Simulation summary

Calculations on MgTi2In3 [P4/mmm] with r²SCAN yield a titanium 3d occupation number per atom of 2.9, a barycentre of the filled part of the Ti 3d band referenced to the Fermi energy of -1.25 eV, an indium 5s occupation number per atom of 1.2, a barycentre of the filled part of the In 5s band referenced to the Fermi energy of -6.06 eV, an indium 5p occupation number per atom of 2.6 and a barycentre of the filled part of the In 5p band referenced to the Fermi energy of -3.10 eV.
With r²SCAN, we obtain for Mg5TiAu6 [Immm] a titanium 3d occupation number per atom of 3.0, a barycentre of the filled part of the Ti 3d band referenced to the Fermi energy of -2.08 eV, a gold 5d occupation number per atom of 9.8 and a barycentre of the filled part of the Au 5d band referenced to the Fermi energy of -5.12 eV.
Calculations on Ca6MgAu2 [Immm] with r²SCAN yield a gold 5d occupation number per atom of 9.8 and a barycentre of the filled part of the Au 5d band referenced to the Fermi energy of -4.87 eV.
With r²SCAN, we obtain for Ba3Bi(BO3)3 [R-3] a barium 5p occupation number per atom of 5.9, a normalized first moment of the occupied Ba 5p projected density of states about the VBM of -11.10 eV, a bismuth 6s occupation number per atom of 1.8, a normalized first moment of the occupied Bi 6s projected density of states about the VBM of -8.35 eV, a bismuth 6p occupation number per atom of 1.3 and a normalized first moment of the occupied Bi 6p projected density of states about the VBM of -4.50 eV.
With r2SCAN+rVV10, we obtain for YbY2Se4 [Pnma] an ytterbium 5d occupation number per atom of 1.6, an ytterbium 4f occupation number per atom of 13.6, a barycentre of the filled part of the Yb 4f band referenced to the Fermi energy of -0.09 eV, an yttrium 4d occupation number per atom of 1.8, a selenium 4p occupation number per atom of 4.7 and a barycentre of the filled part of the Se 4p band referenced to the Fermi energy of -3.73 eV.
With r²SCAN, we obtain for Mg6NiIn3 [Pnnm] a nickel 3d occupation number per atom of 9.2, a barycentre of the filled part of the Ni 3d band referenced to the Fermi energy of -1.48 eV, an indium 5s occupation number per atom of 1.5, a barycentre of the filled part of the In 5s band referenced to the Fermi energy of -5.51 eV, an indium 5p occupation number per atom of 3.1 and a barycentre of the filled part of the In 5p band referenced to the Fermi energy of -2.74 eV.
Calculations on C3H8N10O4 [P-1] with r2SCAN+rVV10 yield a nitrogen 2p occupation number per atom of 3.2 and a normalized first moment of the occupied N 2p projected density of states about the VBM of -4.73 eV.
With r2SCAN+rVV10, we obtain for Cs2Li4BiAs [Pmm2] an arsenic 4s occupation number per atom of 1.7, a normalized first moment of the occupied As 4s projected density of states about the VBM of -9.50 eV, an arsenic 4p occupation number per atom of 4.9 and a normalized first moment of the occupied As 4p projected density of states about the VBM of -1.47 eV.
With r2SCAN+rVV10, we obtain for Sr2Sc2Bi2As [I4/mmm] a scandium 3d occupation number per atom of 1.8, a barycentre of the filled part of the Sc 3d band referenced to the Fermi energy of -2.71 eV, a bismuth 6s occupation number per atom of 1.8, a barycentre of the filled part of the Bi 6s band referenced to the Fermi energy of -11.31 eV, a bismuth 6p occupation number per atom of 4.5 and a barycentre of the filled part of the Bi 6p band referenced to the Fermi energy of -2.80 eV.
With r2SCAN+rVV10, we obtain for C20H15ClN2O [P-1] a nitrogen 2p occupation number per atom of 3.5, a normalized first moment of the occupied N 2p projected density of states about the VBM of -6.12 eV, a chlorine 3p occupation number per atom of 5.7 and a normalized first moment of the occupied Cl 3p projected density of states about the VBM of -0.80 eV.
Calculations on Hf3Co2Si3 [Cmcm] with r²SCAN yield a hafnium 5d occupation number per atom of 3.2, a barycentre of the filled part of the Hf 5d band referenced to the Fermi energy of -2.53 eV, a cobalt 3d occupation number per atom of 8.0, a barycentre of the filled part of the Co 3d band referenced to the Fermi energy of -2.12 eV, a silicon 3p occupation number per atom of 3.0 and a barycentre of the filled part of the Si 3p band referenced to the Fermi energy of -3.72 eV.
With r²SCAN, we obtain for Sc4NiC2Bi [P-6m2] a scandium 3d occupation number per atom of 1.8, a nickel 3d occupation number per atom of 9.0, a barycentre of the filled part of the Ni 3d band referenced to the Fermi energy of -1.65 eV, a carbon 2p occupation number per atom of 3.5, a barycentre of the filled part of the C 2p band referenced to the Fermi energy of -2.23 eV and a bismuth 6s occupation number per atom of 1.8.
With r2SCAN+rVV10, we obtain for HgBiAs [P3m1] a mercury 5d occupation number per atom of 9.9, a barycentre of the filled part of the Hg 5d band referenced to the Fermi energy of -7.16 eV, a bismuth 6s occupation number per atom of 1.9, a barycentre of the filled part of the Bi 6s band referenced to the Fermi energy of -11.16 eV, a bismuth 6p occupation number per atom of 3.0 and a barycentre of the filled part of the Bi 6p band referenced to the Fermi energy of -3.52 eV.
With r2SCAN+rVV10, we obtain for Cu2ZnTe3 [Cc] a tellurium 5p occupation number per atom of 4.7 and a barycentre of the filled part of the Te 5p band referenced to the Fermi energy of -2.68 eV.
With r²SCAN, we obtain for KTlGe2O6 [C2/c] a germanium 4s occupation number per atom of 0.5, a normalized first moment of the occupied Ge 4s projected density of states about the VBM of -6.97 eV, a germanium 4p occupation number per atom of 1.0, a normalized first moment of the occupied Ge 4p projected density of states about the VBM of -3.79 eV, an oxygen 2p occupation number per atom of 5.0 and a normalized first moment of the occupied O 2p projected density of states about the VBM of -2.04 eV.
With r2SCAN+rVV10, we obtain for Cu(CO)(HSO4) [P21/c] a sulfur 3p occupation number per atom of 1.3, a normalized first moment of the occupied S 3p projected density of states about the VBM of -7.80 eV, an oxygen 2p occupation number per atom of 4.8 and a normalized first moment of the occupied O 2p projected density of states about the VBM of -4.96 eV.